Calculated properties

* the reaction Cu(hfac)2(g) + 3 Al(C2H5)3(g) → CuAl(s) + 2 Al(C2H5)2(hfac)(g) + 5 C2H4(g) + 5/2 H2(g), hfac: hexafluoroacetylacetonate: ωB97M(2) with measured sublimation enthalpies and rev-vdW-DF2's formation energy of the solid (remark: the same calculation in ωB97M-V missed its lab check) reaction enthalpy at 298 K -1.25 eV